[PBE] CMoNNb (space group P3m1) (remark: doubtful: it includes the strain energy of another functional's geometry): E_f = -0.53 eV/atom
[TPSS] willemite-II N4Si3 (remark: doubtful: it includes the strain energy of another functional's geometry): E_f = -1.08 eV/atom; vs lab value: N4Si3 (β, P63): formation enthalpy -827.8 kJ/mol
[RPBE] HfLu2O7Si (space group Cm): E_f = -3.21 eV/atom
[PW91] Ti-Ta-Nb-Co compound TiTaNbCo9 (space group P4mm): E_f = -0.20 eV/atom
[rev-vdW-DF2] CSeSn2Te5 (space group P3m1): E_f = 0.37 eV/atom
[PET-MAD-S 1.6 (machine-learned potential)] BiSe2 (space group P63/mmc) (remark: doubtful: it includes the strain energy of another functional's geometry): E_f = -0.05 eV/atom
[AM05] Ag-Ti-Al compound AgTiAl2 (space group P-6m2): E_f = -0.24 eV/atom
[PBEsol] AuZnGa4 (space group Pmn21): E_f = -0.10 eV/atom
[r2SCAN] Pd-Fe compound PdFe5 (space group P-6m2) (remark: doubtful: it includes the strain energy of another functional's geometry): E_f = 0.25 eV/atom
[r²SCAN+rVV10] MoS3SeTi (space group P3m1) (remark: doubtful: it includes the strain energy of another functional's geometry): E_f = -1.13 eV/atom
[PBEsol] As2BiCd3P (space group P-6m2) (remark: doubtful: it includes the strain energy of another functional's geometry): E_f = 0.14 eV/atom
[r2SCAN] SnGeSb4Te8 (space group R-3m) (remark: doubtful: it includes the strain energy of another functional's geometry): E_f = -0.12 eV/atom
[PBEsol] Zn5S3SeTe (space group C222): E_f = -0.68 eV/atom
[r²SCAN+D3(BJ)] Ta3Hf4ZrSi8 (space group Pmm2): E_f = -0.41 eV/atom
[r2SCAN] HfO6SiZn2 (space group P2_1/c): E_f = -2.61 eV/atom
[PBE+U] B2CrNa3O6 (space group P2_1/c): E_f = -2.45 eV/atom
[revPBE] SrY2CoO5 (space group Immm), spins ferromagnetic (remark: doubtful: it includes the strain energy of another functional's geometry): E_f = -2.53 eV/atom
[MACE-MPA-0 (machine-learned potential)] ScBiO3 (scandium bismuth oxide) (space group R3c): E_f = -2.53 eV/atom
[revTPSS] ordered Zr0.5Ti0.5N (space group R-3m) (remark: doubtful: it includes the strain energy of another functional's geometry): E_f = -1.80 eV/atom
[PET-OMat-S (machine-learned potential)] Co-Cu-Sn compound Co3Cu3Sn2 (space group R3m): E_f = 0.12 eV/atom
[PBE] CdSbS2Br (space group C2/m): E_f = -0.55 eV/atom
[PET-OMat-S (machine-learned potential)] Sn2TiMo2S10 (tin titanium molybdenum sulfide) (space group P-3m1) (remark: doubtful: it includes the strain energy of another functional's geometry): E_f = -0.56 eV/atom
[PBEsol] RuIrPtNi (space group Pmmm): E_f = 0.10 eV/atom
[PET-OMat-S (machine-learned potential)] Ti2Mo2C3 (space group R3m): E_f = -0.37 eV/atom